DFT results

- Ga2Al2P3As (space group R3m): HSE computed Eg 2.1 eV